Calculated properties

| Crystal | Symmetry | Method | Energy of mixing from MgTiN2 and MgZrN2 in the R-3m structure [meV/atom] |
|---|---|---|---|
| monoclinic Mg3ZrTi2N6 | C2/m | RPA@r2SCAN | 26.73 |